Computed values

Within GGA-PBEsol, a (0 0 1) slab of In4CuAg2 [C2/m] (16.2 Å film) is found to have a density of states within about 0.2 eV of the Fermi level of 0.436 states/eV per atom.
Within LDA, a neutral vacant germanium site (VGe) (site 1 of 5) in AlZr4Ge7 [C2] (48-atom cell, from the pure elements) (remark: doubtful: it includes the strain energy of another functional's geometry) is found to have a defect formation energy of 2.52 eV.